compound	symmetry	system	theory	mean atomic volume [A^3/atom]
ordered AlP<sub>0.5</sub>Sb<sub>0.5</sub>	P3m1	uniaxial strain ε = +3% along [11-20]	r2SCAN	25.1